DFT results

Q: What does HSE06 give for ZnCoAuHf (F-43m) (remark: not the ground state)?
A: The computed energy gap is 0.00 eV.

Task: estimate the DSH result for 21R-carborundum (uniaxial strain ∥ [1-100]: +2.4%).
Answer: computed energy gap 2.82 eV
Experimentally, unstrained SiC (21R, R3m) has a band gap of 2.86 eV (4.2 K, indirect, exciton gap (exciton binding energy not added)).

Task: estimate the SCAN result for NiPdSr (Imma).
Answer: computed energy gap 0.00 eV

Q: What does r2SCAN give for SnPb2CGe2 (I-4m2) (+5.4% shear strain between [001] and [110])?
A: The computed energy gap is 0.00 eV.

Task: estimate the HSE06 result for strontium hexafluorozirconate (P312).
Answer: computed energy gap 9.46 eV

Q: What does rev-vdW-DF2 give for Au2SrGe2 (I4/mmm)?
A: The computed energy gap is 0.00 eV.

Q: What does RS-DDH give for zinc monoxide (P3m1)?
A: The computed energy gap is 2.82 eV.
As measured, ZnO (P63mc) has a band gap of 3.3 eV (298 K).

Task: estimate the GLLB-SC result for AlGaBeTe4 (I-4) (+1.6% equibiaxial strain in (001), other strain components zero).
Answer: computed energy gap 1.90 eV

Task: estimate the r2SCAN result for As3Se2 (R-3m) (remark: doubtful: it relaxed to a cell whose proportions differ from the given one's by over 8%).
Answer: computed energy gap 0.00 eV
When As3Se2 (amorphous) is measured, the optical gap is 1.85 eV (film, unimplanted, optical absorption).

Task: estimate the HSE06 result for KZn2AlS4 (I-42m).
Answer: computed energy gap 2.88 eV

Q: What does HSE06+D3(BJ) give for PdPtTe3S (Cm)?
A: The computed energy gap is 0.00 eV.

Q: What does HSE06 give for Mg4CuGa (I422)?
A: The computed energy gap is 0.00 eV.